DFT results

Calculations on an O atom (bonded to 1 In and 2 Ga; 2.57 Å from the defect) at interstitial H (charge +1; as a hydroxyl; nearest metals Ga at 2.4 Å, In at 2.8 Å, Ga at 2.8 Å, Ga at 3.0 Å and In at 3.1 Å) in amorphous oxide with a metal composition of In:Ga:Zn = 1:4:1 with r2SCAN meta-GGA (remark: such values missed their lab check; a learned potential made the glass) yield a ¹⁷O quadrupolar coupling constant C_Q of 5.62 MHz and a quadrupolar asymmetry parameter ηQ of 0.33. With r²SCAN with semicore states, we obtain for an O atom (bonded to 4 In at 2.10 to 2.27 Å) in non-crystalline In-Ga oxide of metal composition In:Ga = 2:1 (no defects, quench #8) (remark: such values missed their lab check; a learned potential made the glass) a ¹⁷O quadrupolar coupling constant C_Q of -1.72 MHz. With r2SCAN meta-GGA, we obtain for an O atom (bonded to 1 In, 1 Ga and 1 Zn; 2.72 Å from the defect) at an O vacancy with one H 3.0 Å away (charge -1; as H on metal; the missing O was bonded to 1 In and 2 Zn; the metals nearest to the vacant site are In at 1.5 Å, Zn at 1.7 Å, Zn at 2.6 Å, Ga at 3.1 Å and Zn at 3.1 Å) in amorphous In-Ga-Zn oxide (In:Ga:Zn = 1:1:4) (remark: such values missed their lab check; a learned potential made the glass; metals trap two of the electrons, and in HSE06 such forms are almost never as stable as charge +1; the sign means little, as η is near 1) a ¹⁷O quadrupolar coupling constant C_Q of 4.94 MHz and a quadrupolar asymmetry parameter ηQ of 0.90. With r2SCAN meta-GGA, we obtain for an O atom (bonded to 1 In and 2 Ga; 3.67 Å from the defect) at an O vacancy (charge +2; the missing O was bonded to 3 Ga; nearest metals Ga at 1.8 Å, Ga at 2.0 Å, Ga at 2.3 Å, Ga at 2.5 Å and Ga at 3.2 Å) in amorphous In-Ga oxide (In:Ga = 1:5) (remark: such values missed their lab check; a learned potential made the glass; includes a lasting rearrangement of the glass) a ¹⁷O quadrupolar coupling constant C_Q of 4.30 MHz and a quadrupolar asymmetry parameter ηQ of 0.25. With LAK on r²SCAN geometries, we obtain for an O atom (bonded to 4 Zn at 1.95 to 2.08 Å) (the lower in coupling of 2 such) in amorphous Ga-Zn oxide (Ga:Zn = 1:5) (defect-free, quenched sample 4) (remark: such values missed their lab check; a learned potential made the glass) a ¹⁷O quadrupolar coupling constant C_Q of -1.42 MHz. With r²SCAN with semicore states, we obtain for an O atom (bonded to 4 In at 2.12 to 2.25 Å) in non-crystalline In-Zn oxide of metal composition In:Zn = 2:1 (no defects, quench #8) (remark: such values missed their lab check; a learned potential made the glass) a ¹⁷O quadrupolar coupling constant C_Q of -2.76 MHz. With r2SCAN meta-GGA, we obtain for an O atom (bonded to 4 In; 2.63 Å from the defect) at two interstitial H from a split H2 (charge 0; as one H on metal and a hydroxyl; the metals nearest to either H are In at 1.9 Å, In at 2.0 Å, In at 2.5 Å, In at 2.6 Å and In at 2.7 Å) in amorphous In-Ga-Zn oxide (In:Ga:Zn = 10:1:1) (remark: such values missed their lab check; a learned potential made the glass) a ¹⁷O quadrupolar coupling constant C_Q of 2.67 MHz and a quadrupolar asymmetry parameter ηQ of 0.53. With r²SCAN with semicore states, we obtain for an O atom (bonded to 2 Ga and 1 Zn at 1.83 to 1.94 Å) in amorphous oxide with a metal composition of In:Ga:Zn = 2:3:1 (no defects, quench #6) (remark: such values missed their lab check; a learned potential made the glass) a ¹⁷O quadrupolar coupling constant C_Q of 5.46 MHz. With HSE06 on r²SCAN geometries, we obtain for an O atom (bonded to 3 In; 3.46 Å from the defect) at two interstitial H from a split H2 (charge 0; as one H on metal and a hydroxyl; the metals nearest to either H are In at 1.7 Å, In at 2.7 Å, In at 2.8 Å, In at 2.9 Å and In at 3.2 Å) in amorphous In2O3 (remark: such values missed their lab check; a learned potential made the glass; includes a lasting rearrangement of the glass) a ¹⁷O quadrupolar coupling constant C_Q of 6.66 MHz. Calculations on an O atom (bonded to 4 Ga at 1.92 to 2.09 Å) in amorphous Ga2O3 (defect-free, quenched sample 5) with r²SCAN with semicore states (remark: such values missed their lab check; a learned potential made the glass) yield a ¹⁷O quadrupolar coupling constant C_Q of -1.33 MHz. With HSE06 on r²SCAN geometries, we obtain for an O atom (bonded to 1 In, 1 Ga and 2 Zn; 2.81 Å from the defect) at an O vacancy with one H 3.1 Å away (charge -1; as H on metal; the missing O was bonded to 1 Ga and 2 Zn; the metals nearest to the vacant site are Zn at 1.6 Å, Ga at 1.6 Å, Zn at 2.2 Å, Zn at 2.6 Å and In at 3.3 Å) in amorphous oxide with a metal composition of In:Ga:Zn = 2:1:1 (remark: such values missed their lab check; a learned potential made the glass; the structure isn't a minimum in HSE06; it may ionize in a larger cell; metals trap two of the electrons, and in HSE06 such forms are almost never as stable as charge +1) a ¹⁷O quadrupolar coupling constant C_Q of 4.00 MHz. Calculations on an O atom (bonded to 1 In and 3 Zn; 2.86 Å from the defect) at interstitial H (charge -1; as a hydroxyl; nearest metals Zn at 2.3 Å, Zn at 2.4 Å, Zn at 2.5 Å, In at 2.5 Å and Zn at 2.8 Å) in amorphous oxide with a metal composition of In:Ga:Zn = 5:1:6 with r2SCAN meta-GGA (remark: such values missed their lab check; a learned potential made the glass; it may ionize in a larger cell; metals trap two of the electrons, and in HSE06 such forms are almost never as stable as charge +1) yield a ¹⁷O quadrupolar coupling constant C_Q of 2.44 MHz and a quadrupolar asymmetry parameter ηQ of 0.40. Calculations on an O atom (bonded to 1 In, 2 Ga and 1 Zn; 3.54 Å from the defect) at interstitial H (charge -1; as H on metal; nearest metals Zn at 1.6 Å, Zn at 1.8 Å, Ga at 2.5 Å, Zn at 3.1 Å and In at 3.2 Å) in amorphous oxide with a metal composition of In:Ga:Zn = 1:3:6 with r2SCAN meta-GGA (remark: such values missed their lab check; a learned potential made the glass; usually not the lowest form at this charge) yield a ¹⁷O quadrupolar coupling constant C_Q of -1.45 MHz and a quadrupolar asymmetry parameter ηQ of 0.52. With HSE06 on r²SCAN geometries, we obtain for an O atom (bonded to 2 Ga and 1 Zn; 3.32 Å from the defect) at an O vacancy holding one H (charge +1; as H on metal; the missing O was bonded to 3 Ga; nearest metals Ga at 1.6 Å, Ga at 2.0 Å, Ga at 3.0 Å, Ga at 3.1 Å and Zn at 3.3 Å) in non-crystalline Ga-Zn oxide of metal composition Ga:Zn = 5:1 (remark: such values missed their lab check; a learned potential made the glass; includes a lasting rearrangement of the glass) a ¹⁷O quadrupolar coupling constant C_Q of 5.51 MHz. With HSE06 on r²SCAN geometries, we obtain for an O atom (of a hydroxyl; neighbours Zn at 2.00 Å (which has 4 O), In at 2.26 Å (5 O), In at 2.34 Å (6 O); H at 0.980 Å; 0.98 Å from the defect) at interstitial H (charge -1; as a hydroxyl; nearest metals In at 2.4 Å, Zn at 2.4 Å, In at 2.5 Å, Ga at 2.6 Å and In at 3.1 Å) in amorphous oxide with a metal composition of In:Ga:Zn = 3:2:1 (remark: such values missed their lab check; a learned potential made the glass; metals trap two of the electrons, and in HSE06 such forms are almost never as stable as charge +1) a ¹⁷O quadrupolar coupling constant C_Q of -4.80 MHz and a quadrupolar asymmetry parameter ηQ of 0.62. Calculations on an O atom (bonded to 1 Ga and 2 Zn at 1.81 to 1.95 Å) in non-crystalline Ga-Zn oxide of metal composition Ga:Zn = 1:2 (no defects, quench #3) with LAK on r²SCAN geometries (remark: such values missed their lab check; a learned potential made the glass) yield a ¹⁷O quadrupolar coupling constant C_Q of 5.00 MHz. Calculations on an O atom (bonded to 2 Ga and 1 Zn; 3.62 Å from the defect) at interstitial H (charge +1; as a hydroxyl; nearest metals Ga at 2.3 Å, Zn at 2.5 Å, Zn at 2.5 Å, Ga at 2.9 Å and Ga at 3.1 Å) in non-crystalline Ga-Zn oxide of metal composition Ga:Zn = 2:1 with r2SCAN meta-GGA (remark: such values missed their lab check; a learned potential made the glass) yield a ¹⁷O quadrupolar coupling constant C_Q of 4.62 MHz and a quadrupolar asymmetry parameter ηQ of 0.38. With r²SCAN with semicore states, we obtain for an O atom (bonded to 1 Ga and 2 Zn at 1.82 to 1.93 Å) (the lower in coupling of 2 such) in amorphous oxide with a metal composition of In:Ga:Zn = 1:2:1 (no defects, quench #6) (remark: such values missed their lab check; a learned potential made the glass) a ¹⁷O quadrupolar coupling constant C_Q of 4.83 MHz. Calculations on an O atom (bonded to 3 In and 1 Zn; 3.37 Å from the defect) at an O vacancy (charge 0; the missing O was bonded to 1 In and 2 Zn; nearest metals Zn at 1.7 Å, Zn at 1.8 Å, In at 1.8 Å, In at 3.2 Å and Ga at 3.5 Å) in amorphous oxide with a metal composition of In:Ga:Zn = 3:1:2 with LAK on r²SCAN geometries (remark: such values missed their lab check; a learned potential made the glass) yield a ¹⁷O quadrupolar coupling constant C_Q of 1.71 MHz. Calculations on an O atom (bonded to 3 In; to 4 In without the defect; 3.24 Å from the defect) at an O vacancy with one H 3.5 Å away (charge -1; as H on metal; the missing O was bonded to 2 In and 1 Ga; the metals nearest to the vacant site are In at 1.7 Å, In at 1.8 Å, In at 2.1 Å, In at 3.0 Å and In at 3.6 Å) in amorphous In-Ga-Zn oxide (In:Ga:Zn = 4:1:1) with LAK on r²SCAN geometries (remark: such values missed their lab check; a learned potential made the glass; it may ionize in a larger cell; metals trap two of the electrons, and in HSE06 such forms are almost never as stable as charge +1) yield a ¹⁷O quadrupolar coupling constant C_Q of 4.12 MHz. With LAK on r²SCAN geometries, we obtain for an O atom (bonded to 1 In and 3 Zn; 3.34 Å from the defect) at an O vacancy holding one H (charge +1; as H on metal; the missing O was bonded to 4 Zn; nearest metals Zn at 1.9 Å, Zn at 2.0 Å, Zn at 2.0 Å, Zn at 3.0 Å and Zn at 3.5 Å) in non-crystalline In-Zn oxide of metal composition In:Zn = 1:3 (remark: such values missed their lab check; a learned potential made the glass) a ¹⁷O quadrupolar coupling constant C_Q of -1.88 MHz. Calculations on an O atom (bonded to 1 Ga and 3 Zn; 3.64 Å from the defect) at interstitial H (charge -1; as a hydroxyl; nearest metals Zn at 2.3 Å, In at 2.6 Å, Ga at 2.8 Å, In at 2.9 Å and Zn at 3.0 Å) in amorphous oxide with a metal composition of In:Ga:Zn = 5:1:3 with LAK on r²SCAN geometries (remark: such values missed their lab check; a learned potential made the glass; it may ionize in a larger cell; metals trap two of the electrons, and in HSE06 such forms are almost never as stable as charge +1) yield a ¹⁷O quadrupolar coupling constant C_Q of -2.19 MHz. Calculations on an O atom (bonded to 4 In at 2.13 to 2.23 Å) (the lower in coupling of 2 such) in non-crystalline In-Zn oxide of metal composition In:Zn = 5:1 (no defects, quench #3) with r²SCAN with semicore states (remark: such values missed their lab check; a learned potential made the glass; the sign means little, as η is near 1) yield a ¹⁷O quadrupolar coupling constant C_Q of -1.78 MHz. Calculations on an O atom (bonded to 3 In and 1 Ga; 3.33 Å from the defect) at interstitial H (charge +1; as a hydroxyl; nearest metals Zn at 2.4 Å, Zn at 2.4 Å, In at 2.7 Å, In at 2.9 Å and Ga at 3.0 Å) in amorphous In-Ga-Zn oxide (In:Ga:Zn = 3:1:1) with LAK on r²SCAN geometries (remark: such values missed their lab check; a learned potential made the glass) yield a ¹⁷O quadrupolar coupling constant C_Q of -2.88 MHz. With r2SCAN meta-GGA, we obtain for an O atom (bonded to 3 In; to 3 In and 1 Zn without the defect; 3.21 Å from the defect) at an O vacancy (charge 0; the missing O was bonded to 1 In and 3 Zn; nearest metals Zn at 1.6 Å, Zn at 2.1 Å, Zn at 2.3 Å, In at 2.6 Å and Zn at 3.3 Å) in non-crystalline In-Zn oxide of metal composition In:Zn = 1:5 (remark: such values missed their lab check; a learned potential made the glass; the sign means little, as η is near 1) a ¹⁷O quadrupolar coupling constant C_Q of 4.02 MHz and a quadrupolar asymmetry parameter ηQ of 0.93. With r²SCAN with semicore states, we obtain for an O atom (bonded to 2 Ga and 1 Zn at 1.83 to 2.01 Å) in non-crystalline Ga-Zn oxide of metal composition Ga:Zn = 1:1 (no defects, quench #6) (remark: such values missed their lab check; a learned potential made the glass; the sign means little, as η is near 1) a ¹⁷O quadrupolar coupling constant C_Q of 4.74 MHz. With r²SCAN with semicore states, we obtain for an O atom (bonded to 3 In and 1 Ga at 1.81 to 2.62 Å) in non-crystalline In-Ga oxide of metal composition In:Ga = 3:1 (no defects, quench #5) (remark: such values missed their lab check; a learned potential made the glass; the sign means little, as η is near 1) a ¹⁷O quadrupolar coupling constant C_Q of -2.74 MHz. Calculations on an O atom (bonded to 1 In, 1 Ga and 1 Zn; to 1 In, 1 Ga and 2 Zn without the defect; 2.63 Å from the defect) at an O vacancy holding one H (charge +1; as H on metal; the missing O was bonded to 2 In, 1 Ga and 1 Zn; nearest metals Ga at 1.7 Å, In at 2.2 Å, In at 2.5 Å, Zn at 2.5 Å and Ga at 3.2 Å) in amorphous oxide with a metal composition of In:Ga:Zn = 2:1:3 with LAK on r²SCAN geometries (remark: such values missed their lab check; a learned potential made the glass) yield a ¹⁷O quadrupolar coupling constant C_Q of 4.68 MHz. Calculations on an O atom (of a hydroxyl; neighbours Zn at 1.92 Å (which has 4 O), In at 2.14 Å (4 O); H at 0.984 Å; 0.98 Å from the defect) at interstitial H (charge -1; as a hydroxyl; nearest metals Zn at 2.4 Å, Zn at 2.4 Å, In at 2.6 Å, In at 2.7 Å and Zn at 2.7 Å) in amorphous In-Zn oxide (In:Zn = 1:2) with r2SCAN meta-GGA (remark: such values missed their lab check; a learned potential made the glass; it may ionize in a larger cell; metals trap two of the electrons, and in HSE06 such forms are almost never as stable as charge +1; includes a lasting rearrangement of the glass; the sign means little, as η is near 1) yield a ¹⁷O quadrupolar coupling constant C_Q of -5.27 MHz and a quadrupolar asymmetry parameter ηQ of 0.87. Calculations on an O atom (neighbours Ga at 1.85 Å (which has 4 O), Ga at 1.89 Å (4 O), Ga at 2.05 Å (5 O); 2.8 Å from the defect) at an O vacancy (charge +2; the missing O was bonded to 1 In and 2 Ga; nearest metals In at 2.1 Å, Ga at 2.2 Å, Ga at 2.4 Å, Ga at 3.0 Å and Ga at 3.7 Å) in non-crystalline In-Ga oxide of metal composition In:Ga = 1:2 with r2SCAN meta-GGA (remark: such values missed their lab check; a learned potential made the glass; includes a lasting rearrangement of the glass) yield a ¹⁷O quadrupolar coupling constant C_Q of -6.39 MHz and a quadrupolar asymmetry parameter ηQ of 0.80. With LAK on r²SCAN geometries, we obtain for an O atom (bonded to 1 In, 1 Ga and 2 Zn; 3.72 Å from the defect) at interstitial H (charge +1; as a hydroxyl; nearest metals Ga at 2.4 Å, Zn at 2.5 Å, In at 2.6 Å, In at 3.1 Å and Zn at 3.1 Å) in melt-quenched amorphous InGaZnO4 (quench rate 3 K/ps) (remark: such values missed their lab check; a learned potential made the glass) a ¹⁷O quadrupolar coupling constant C_Q of -1.94 MHz. Calculations on an O atom (bonded to 1 In and 2 Ga at 1.84 to 2.07 Å) in amorphous In-Ga oxide (In:Ga = 1:1) (defect-free, quenched sample 8) with r²SCAN with semicore states (remark: such values missed their lab check; a learned potential made the glass) yield a ¹⁷O quadrupolar coupling constant C_Q of 6.02 MHz.